Computed values

With PBEsol, we obtain for a bismuth substitutional on selenium in FrScSe₂ (P6₃/mmc) (1 in 16) (remark: doubtful: the moment doesn't fit the electron count, so bands are partly filled on this k-mesh) a total magnetic moment per cell of 0.556 μB and a largest on-site spin moment of 0.178 μB.

Calculations on a neutral Li interstitial in FeSO4 (Pnma) (48-atom cell) with r²SCAN yield a total magnetic moment per cell of 31 μB and a largest on-site spin moment of 3.445 μB.

With optB88-vdW, we obtain for an antimony substitutional on sulfur (site 6 of 6) in HfZrTiS₆ (P3m1) (1 in 24) (remark: doubtful: the moment doesn't fit the electron count, so bands are partly filled on this k-mesh) a total magnetic moment per cell of 0.554 μB and a largest on-site spin moment of 0.193 μB.

Calculations on a neutral La vacancy in LaYSc2O6 (Pmn21) (40-atom cell) with r²SCAN yield a total magnetic moment per cell of 3 μB and a largest on-site spin moment of 0.665 μB.